Computed values

According to PET-OMat-S (machine-learned potential), WRu6Al5 in No. 65 has a Hill shear modulus of 108.9 GPa, a modulus of elasticity (Hill average) of 280.0 GPa, a Poisson's ratio from the Hill-averaged bulk and shear moduli of 0.286, a v_L (polycrystal) of 6.260 km/s, an isotropic aggregate V_S of 3.429 km/s and a Debye temperature from elastic wave velocities of 474.3 K.

According to DFT (PBEsol), scandium antimonide in No. 198 has a Hill shear modulus of 39.59 GPa, a modulus of elasticity (Hill average) of 101.3 GPa, a stiffness matrix element C11 of 149.9 GPa, a stiffness matrix element C12 of 39.58 GPa, a stiffness matrix element C44 of 31.64 GPa and a Poisson's ratio from the Hill-averaged bulk and shear moduli of 0.279.

According to SevenNet-l3i5 (machine-learned potential), Ta6W in No. 12 has a Hill shear modulus of 31.25 GPa, a modulus of elasticity (Hill average) of 89.21 GPa, a Poisson's ratio from the Hill-averaged bulk and shear moduli of 0.427, a v_L (polycrystal) of 3.838 km/s, an isotropic aggregate V_S of 1.368 km/s and a Debye temperature from elastic wave velocities of 176.5 K.

At the DFT (PBEsol) level, NaIn3Sb2Te2 in No. 115 shows a Hill shear modulus of 8.63 GPa, a modulus of elasticity (Hill average) of 23.67 GPa, a stiffness matrix element C11 of 55.77 GPa, a stiffness matrix element C12 of 13.89 GPa, a stiffness matrix element C13 of 23.21 GPa and a stiffness matrix element C33 of 42.53 GPa.

At the MACE-MPA-0 (machine-learned potential) level, CaCdOS in No. 186 (on the lattice of CaZnOS) shows a Hill shear modulus of 22.66 GPa, a modulus of elasticity (Hill average) of 63.56 GPa, a stiffness matrix element C11 of 154.9 GPa, a stiffness matrix element C12 of 93.65 GPa, a stiffness matrix element C13 of 91.25 GPa and a stiffness matrix element C33 of 124.5 GPa.

According to vdW-DF-C09, LuCuO2 in No. 166 has a Hill shear modulus of 33.59 GPa, a modulus of elasticity (Hill average) of 92.91 GPa, a stiffness matrix element C11 of 193.7 GPa, a stiffness matrix element C12 of 67.77 GPa and a stiffness matrix element C13 of 100.0 GPa.

According to PET-OMAD-S+D3(BJ) (machine-learned potential), InSbSSe2 in No. 156 has a Hill shear modulus of 23.24 GPa, a modulus of elasticity (Hill average) of 60.94 GPa, a stiffness matrix element C11 of 94.98 GPa, a stiffness matrix element C12 of 35.71 GPa, a stiffness matrix element C13 of 32.98 GPa and a stiffness matrix element C33 of 90.51 GPa.

At the DFT (PBEsol) level, ordered Cd0.2Hg0.8S0.6Te0.4 in No. 44 shows a Hill shear modulus of 13.23 GPa, a modulus of elasticity (Hill average) of 36.54 GPa, a Poisson's ratio from the Hill-averaged bulk and shear moduli of 0.381, a v_L (polycrystal) of 3.075 km/s, an isotropic aggregate V_S of 1.347 km/s and a Debye temperature from elastic wave velocities of 147.7 K.

At the PET-OMat-S+D3(BJ) (machine-learned potential) level, ordered Mg0.25Cd0.25Zn0.5Se0.5S0.5 in No. 8 shows a Hill shear modulus of 20.71 GPa, a modulus of elasticity (Hill average) of 55.65 GPa, a Poisson's ratio from the Hill-averaged bulk and shear moduli of 0.344, a v_L (polycrystal) of 4.451 km/s, an isotropic aggregate V_S of 2.172 km/s and a Debye temperature from elastic wave velocities of 254.9 K.

According to PET-MAD-S 1.6 (machine-learned potential), KCd2Hg2P3 in No. 166 has a Hill shear modulus of 22.60 GPa, a modulus of elasticity (Hill average) of 57.85 GPa, a stiffness matrix element C11 of 103.1 GPa, a stiffness matrix element C12 of 45.94 GPa, a stiffness matrix element C13 of 18.17 GPa and a stiffness matrix element C33 of 54.64 GPa.

At the MACE-MPA-0 (machine-learned potential) level, Mg6MnAs2 in P-62c (remark: not the ground state) shows a Hill shear modulus of 17.50 GPa, a modulus of elasticity (Hill average) of 46.78 GPa, a highest phonon frequency at q = 0 for the cell used in the calculation of 246.3 1/cm, an E_rel (reference: P-62m ordering, 50% unlike pairs) of 46.56 meV/atom, a Poisson's ratio from the Hill-averaged bulk and shear moduli of 0.337 and a v_L (polycrystal) of 4.701 km/s.

According to DFT (PBEsol), Cs2NaSbO4 in No. 82 has a Hill shear modulus of 6.87 GPa, a modulus of elasticity (Hill average) of 19.22 GPa, a stiffness matrix element C11 of 65.37 GPa, a stiffness matrix element C12 of 18.32 GPa and a stiffness matrix element C13 of 27.75 GPa.

According to EAM (force field), W4Ag in No. 87 has a Hill shear modulus of 120.5 GPa, a modulus of elasticity (Hill average) of 312.1 GPa, a stiffness matrix element C11 of 403.8 GPa, a stiffness matrix element C12 of 160.0 GPa, a stiffness matrix element C13 of 185.7 GPa and a stiffness matrix element C33 of 418.9 GPa.

At the r2SCAN meta-GGA level, Na2ZnBr2I2 in No. 1 shows a Hill shear modulus of 2.34 GPa, a modulus of elasticity (Hill average) of 6.40 GPa, a Poisson's ratio from the Hill-averaged bulk and shear moduli of 0.364, a v_L (polycrystal) of 1.820 km/s and an isotropic aggregate V_S of 0.841 km/s.

At the PET-OMat-S (machine-learned potential) level, WNi3 in No. 59 shows a Hill shear modulus of 102.5 GPa, a modulus of elasticity (Hill average) of 269.9 GPa, a Poisson's ratio from the Hill-averaged bulk and shear moduli of 0.316, a v_L (polycrystal) of 5.498 km/s, an isotropic aggregate V_S of 2.850 km/s and a Debye temperature from elastic wave velocities of 416.7 K.

According to r2SCAN+rVV10, red lead in No. 14 (on the lattice of Sn3O4) has a Hill shear modulus of 22.78 GPa, a modulus of elasticity (Hill average) of 61.34 GPa and a Poisson's ratio from the Hill-averaged bulk and shear moduli of 0.346.